Computed values

crystal & system & theory & remark & result \\
\hline
isolated slab with 6 metal-atom layers built from bulk ferroelectric Pca21 ZrO$_2$ in the (001) orientation & polar along c, F⁻ addition (positive face) paired with O-to-F exchange (negative face), 1 of each per cell, in-plane area 27 Å² & r2SCAN on r2SCAN+rVV10 geometries & not checked against measurements; rough, as the bare film leaves this phase & energy change from the bare film (per pair of charges put on the faces, taking up HF and giving off H2O, negative if favorable) -1.995 eV \\
SiOCH model surface of methylated a-SiO$_2$ (2.8 Si-CH$_3$/nm², 1.4 OH/nm²) & reaction APTES → C9H22NO3Si* + H* (by N-H scission, opening one of the surface's Si-O bonds; APTES = (3-aminopropyl)triethoxysilane), 1.45 nm² supercell, gas pressure 10 Pa & transition-state theory on r2SCAN+rVV10 & this method missed its lab check on sticking probabilities; one patch of a glass that a learned potential made; the slab may have a lower form; with estimated vibrations & log10 of the prefactor of the reaction from the adsorbed state in s⁻¹ (250 °C) 11.1; log10 of the rate constant of the reaction from the adsorbed state in s⁻¹ (250 °C) -1.2 \\
a free-standing (010) film of 6 cation layers cut from antipolar orthorhombic (Pbca) HfO2 & indexed on a 10.0 × 5.2 × 5.0 Å cell, at -1.5% biaxial strain, bare & one-shot HSE06 on r2SCAN+rVV10 orbitals and geometries & not checked against measurements; the k-mesh can miss a band edge & ionisation energy (mean of both faces) 8.48 eV; electron affinity (mean of both faces) 3.18 eV; calculated band gap (counting any surface states) 5.31 eV \\
a-InGaZnO$_4$ at a low density of 5.24 g/cm³ & Ga atom (neighbours O at 1.80, 1.85, 1.87 and 1.99 Å; nearest metal Zn at 2.86 Å; 2.53 Å from the defect) at an O vacancy (charge +2; the missing O was bonded to 1 In, 1 Ga and 1 Zn; nearest metals In at 1.8 Å, Zn at 2.1 Å, Ga at 2.5 Å, Zn at 2.8 Å and Zn at 3.1 Å) & HSE06 ΔSCF on r2SCAN geometries & not checked against measurements; a learned potential made the glass; includes a lasting rearrangement of the glass; without the cell's charged background, about 0.2 eV higher per unit of positive charge & core-level Ga 2p binding-energy shift (relative to its element's mean in the defect-free film) 0.50 eV \\
reaction Ru(acac)2(CO)2* + H* → Ru(acac)(CO)2* + Hacac* on Ru(0001) precovered with 5.0 H per nm² & 1.59 nm² cell, Hacac: acetylacetone (enol), acac: acetylacetonate & harmonic transition-state theory on optB88-vdW//rev-vdW-DF2 & the same calculation in rev-vdW-DF2 missed its lab check on clean surfaces' barriers; the search may have missed a lower arrangement of the layer; only an estimate, as no saddle converged; may be too fast, as any rise to the separated fragments isn't counted & log10 of the forward rate constant in s⁻¹ (200 °C, per site at unit coverages) -0.3; log10 of the forward rate constant in s⁻¹ (300 °C, per site at unit coverages) 2.2; log10 of the forward rate constant in s⁻¹ (400 °C, per site at unit coverages) 4.0 \\
reaction Mo(N(CH3)2)2* → Mo(CH3NCH2)(N(CH3)2)* + H* on Mo(110) & - & optB88-vdW//rev-vdW-DF2 & this method puts whole depositions too far uphill & reaction energy (each species adsorbed separately) -0.64 eV \\
silicon & Pt on a lattice site, defect charge +1, spin moment 1 μ$_B$, 1×10²⁰ defects per cm³, phonon-electron scattering not included & r2SCAN + T-matrix and Boltzmann transport & this method missed its lab check on dopants that give free carriers; leaves out scattering by the defect's spin or reorientation; rough, as its electronic state depends on the k-points & lattice thermal conductivity at 300 K (with only the defect's mass change) 59.0 W/(m K); lattice thermal conductivity at 300 K (with only the defect's force-constant change) 60.8 W/(m K) \\
otherwise clean (10$\bar{1}$0) surface of β-Si$_3$N$_4$ at an adsorbed HCl coverage of 4.5 nm⁻² & removal of one surface atom as NH3(g), 1.32 nm² surface cell & HSE06//r2SCAN+rVV10 & not checked against measurements; a rebuilt layer, which a real surface needn't reach; an upper bound & removal energy (at the easiest site found, with any ligands taken from the surface) 6.69 eV \\